DFT results

Task: estimate the DFT-r2SCAN result for LaAg(SeO4)2 in P-3m1.
Answer: mean Bader basin volume (Ag) 19.5 Å³, mean Bader basin volume (La) 19.7 Å³, mean Bader basin volume (Se) 8.1 Å³ and mean Bader basin volume (O) 17.0 Å³

Q: What does DFT-r2SCAN give for SrCaNi4Ge2 in P-6m2?
A: The absorption of a small sphere in water (400 to 700 nm) is 28 μm²/μm³ and the absorption of a small sphere in water (700 to 1350 nm) is 6.6 μm²/μm³.

Q: What does DFT-r2SCAN give for YAgSiS4 in P2_1/m?
A: The electron effective mass is 0.71 m_e.

Q: What does r2SCAN+rVV10 give for SnSiP in Cmcm?
A: The formation energy is -0.04 eV/atom.

Q: What does DFT-r2SCAN give for Zr6Ni16Si7 G-phase?
A: The nearest neighbours (Ni–Si) is 2.33 Å and the nearest neighbours (Zr–Ni) is 2.75 Å.

Task: estimate the DFT-r2SCAN result for YRh2PdB in P4/mmm.
Answer: mean Bader basin volume (Y) 13.6 Å³, mean Bader basin volume (Rh) 18.1 Å³, mean Bader basin volume (Pd) 17.6 Å³ and mean Bader basin volume (B) 6.7 Å³

Q: What does DFT-HSE06 give for SrThF6 in Fm-3m?
A: The calculated least direct gap is 8.76 eV, the calculated band gap with spin-orbit coupling is 8.38 eV and the calculated least direct gap with spin-orbit coupling is 8.43 eV.

Task: estimate the r2SCAN+rVV10 result for Ag2PoAt in P-1.
Answer: mean Bader charge (Ag) 0.15 e, mean Bader charge (Po) -0.03 e and mean Bader charge (At) -0.27 e